According to r2SCAN, trigonal GeTc2O6 [P-31m, no. 162] has a magnetic moment of 0.00 μB/atom.